r2SCAN+rVV10 run on alpha-CsCl finished: bulk over shear modulus = 1.64, longitudinal sound speed = 3.06 km/s, transverse sound speed = 1.77 km/s, mean sound speed = 1.97 km/s, Debye temperature = 181 K, minimum lattice thermal conductivity = 0.35 W/(m K) [experiment: longitudinal speed of sound 2.839 km/s (CsCl structure, polycrystal, derived from elastic constants and density, VRH average), transverse speed of sound 1.586 km/s (CsCl type, 298 K, Hill average from single-crystal constants, ultrasonic pulse), Debye temperature 161.3 K (CsCl type, 286 K, from elastic constants, Hill average from single-crystal constants)]
DFT (r2SCAN) run on trigonal BaSrGa4O8 (#162) finished: bulk over shear modulus = 2.46, longitudinal sound speed = 5.51 km/s, transverse sound speed = 2.83 km/s, mean sound speed = 3.17 km/s, Debye temperature = 386 K, minimum lattice thermal conductivity = 1.0 W/(m K)
DFT (r2SCAN) run on tetragonal YPd2Pt (#123) (remark: metallic, and in good metals electrons carry most of the heat) finished: bulk over shear modulus = 2.42, longitudinal sound speed = 4.43 km/s, transverse sound speed = 2.29 km/s, mean sound speed = 2.56 km/s, Debye temperature = 295 K, minimum lattice thermal conductivity = 0.75 W/(m K)
DFT (r2SCAN) run on SrRh2Ga (R-3m) (remark: metallic, and in good metals electrons carry most of the heat) finished: bulk over shear modulus = 2.61, longitudinal sound speed = 4.52 km/s, transverse sound speed = 2.28 km/s, mean sound speed = 2.55 km/s, Debye temperature = 288 K, minimum lattice thermal conductivity = 0.73 W/(m K)
DFT (r2SCAN) run on Ca2MgScSe4 (P2/m) (remark: metallic, and in good metals electrons carry most of the heat) finished: bulk over shear modulus = 1.53, longitudinal sound speed = 5.29 km/s, transverse sound speed = 3.12 km/s, mean sound speed = 3.46 km/s, Debye temperature = 362 K, minimum lattice thermal conductivity = 0.79 W/(m K)
DFT (r2SCAN) run on rhombohedral Zn3MnCr8Se16 (#160) finished: bulk over shear modulus = 2.20, longitudinal sound speed = 4.79 km/s, transverse sound speed = 2.55 km/s, mean sound speed = 2.85 km/s, Debye temperature = 307 K, minimum lattice thermal conductivity = 0.72 W/(m K)
DFT (r2SCAN) run on orthorhombic YAg2Zn (#63) (remark: metallic, and in good metals electrons carry most of the heat) finished: bulk over shear modulus = 3.95, longitudinal sound speed = 3.70 km/s, transverse sound speed = 1.61 km/s, mean sound speed = 1.82 km/s, Debye temperature = 198 K, minimum lattice thermal conductivity = 0.52 W/(m K)
DFT (r2SCAN) run on orthorhombic HfVMo (#74) (remark: metallic, and in good metals electrons carry most of the heat) finished: bulk over shear modulus = 3.44, longitudinal sound speed = 4.90 km/s, transverse sound speed = 2.24 km/s, mean sound speed = 2.53 km/s, Debye temperature = 293 K, minimum lattice thermal conductivity = 0.79 W/(m K)
DFT (r2SCAN) run on orthorhombic ScHf4Zr3 (#25) (remark: metallic, and in good metals electrons carry most of the heat) finished: bulk over shear modulus = 1.82, longitudinal sound speed = 4.24 km/s, transverse sound speed = 2.39 km/s, mean sound speed = 2.66 km/s, Debye temperature = 280 K, minimum lattice thermal conductivity = 0.63 W/(m K)
DFT (r2SCAN) run on cubic CaPd2Bi (#225) (remark: metallic, and in good metals electrons carry most of the heat) finished: bulk over shear modulus = 3.62, longitudinal sound speed = 3.51 km/s, transverse sound speed = 1.57 km/s, mean sound speed = 1.78 km/s, Debye temperature = 194 K, minimum lattice thermal conductivity = 0.50 W/(m K)
DFT (r2SCAN) run on tetragonal CuMgZn2Se4 (#121) (remark: metallic, and in good metals electrons carry most of the heat) finished: bulk over shear modulus = 3.95, longitudinal sound speed = 4.12 km/s, transverse sound speed = 1.79 km/s, mean sound speed = 2.03 km/s, Debye temperature = 212 K, minimum lattice thermal conductivity = 0.53 W/(m K)
r2SCAN+rVV10 run on rhombohedral ScSbSe3 (#160) finished: bulk over shear modulus = 1.66, longitudinal sound speed = 3.62 km/s, transverse sound speed = 2.09 km/s, mean sound speed = 2.32 km/s, Debye temperature = 235 K, minimum lattice thermal conductivity = 0.50 W/(m K)
DFT (r2SCAN) run on Sc4BiSe2 (Cmcm) (remark: metallic, and in good metals electrons carry most of the heat) finished: bulk over shear modulus = 2.31, longitudinal sound speed = 4.64 km/s, transverse sound speed = 2.43 km/s, mean sound speed = 2.72 km/s, Debye temperature = 286 K, minimum lattice thermal conductivity = 0.66 W/(m K)
DFT (r2SCAN) run on monoclinic Ag2Zn7Ga2 (#12) (remark: metallic, and in good metals electrons carry most of the heat) finished: bulk over shear modulus = 5.06, longitudinal sound speed = 3.62 km/s, transverse sound speed = 1.43 km/s, mean sound speed = 1.62 km/s, Debye temperature = 192 K, minimum lattice thermal conductivity = 0.57 W/(m K)
r2SCAN+rVV10 run on rhombohedral Ta4MoSe9S (#160) (remark: metallic, and in good metals electrons carry most of the heat) finished: bulk over shear modulus = 1.64, longitudinal sound speed = 3.32 km/s, transverse sound speed = 1.92 km/s, mean sound speed = 2.14 km/s, Debye temperature = 228 K, minimum lattice thermal conductivity = 0.51 W/(m K)
r2SCAN+U run on pyrochlore FeF3 finished: bulk over shear modulus = 1.53, longitudinal sound speed = 6.39 km/s, transverse sound speed = 3.78 km/s, mean sound speed = 4.18 km/s, Debye temperature = 481 K, minimum lattice thermal conductivity = 1.2 W/(m K)
r2SCAN+U run on monoclinic CoFe(PO4)2 (#11) finished: bulk over shear modulus = 1.13, longitudinal sound speed = 6.02 km/s, transverse sound speed = 3.83 km/s, mean sound speed = 4.21 km/s, Debye temperature = 558 K, minimum lattice thermal conductivity = 1.5 W/(m K)
r2SCAN+U run on MgInMoO4 (Imma) finished: bulk over shear modulus = 2.60, longitudinal sound speed = 6.35 km/s, transverse sound speed = 3.20 km/s, mean sound speed = 3.59 km/s, Debye temperature = 461 K, minimum lattice thermal conductivity = 1.3 W/(m K)
DFT (r2SCAN) run on cubic BaMg (#221) (remark: metallic, and in good metals electrons carry most of the heat) finished: bulk over shear modulus = 1.51, longitudinal sound speed = 3.13 km/s, transverse sound speed = 1.86 km/s, mean sound speed = 2.06 km/s, Debye temperature = 176 K, minimum lattice thermal conductivity = 0.31 W/(m K)
DFT (r2SCAN) run on rock-salt PaN (remark: metallic, and in good metals electrons carry most of the heat) finished: bulk over shear modulus = 2.32, longitudinal sound speed = 5.23 km/s, transverse sound speed = 2.74 km/s, mean sound speed = 3.06 km/s, Debye temperature = 369 K, minimum lattice thermal conductivity = 0.97 W/(m K)
DFT (r2SCAN) run on monoclinic BaGe(AsO4)2 (#12) finished: bulk over shear modulus = 1.50, longitudinal sound speed = 5.21 km/s, transverse sound speed = 3.09 km/s, mean sound speed = 3.43 km/s, Debye temperature = 423 K, minimum lattice thermal conductivity = 1.1 W/(m K)
DFT (r2SCAN) run on monoclinic Rh4Si3As (#6) (remark: metallic, and in good metals electrons carry most of the heat) finished: bulk over shear modulus = 2.03, longitudinal sound speed = 6.28 km/s, transverse sound speed = 3.43 km/s, mean sound speed = 3.82 km/s, Debye temperature = 469 K, minimum lattice thermal conductivity = 1.2 W/(m K)
DFT (r2SCAN) run on Y4SnN3 (P63/mmc) (remark: metallic, and in good metals electrons carry most of the heat) finished: bulk over shear modulus = 1.47, longitudinal sound speed = 6.29 km/s, transverse sound speed = 3.76 km/s, mean sound speed = 4.16 km/s, Debye temperature = 476 K, minimum lattice thermal conductivity = 1.1 W/(m K)
DFT (r2SCAN) run on monoclinic Mg2PtSi2 (#12) (remark: metallic, and in good metals electrons carry most of the heat) finished: bulk over shear modulus = 2.70, longitudinal sound speed = 5.17 km/s, transverse sound speed = 2.57 km/s, mean sound speed = 2.89 km/s, Debye temperature = 334 K, minimum lattice thermal conductivity = 0.86 W/(m K)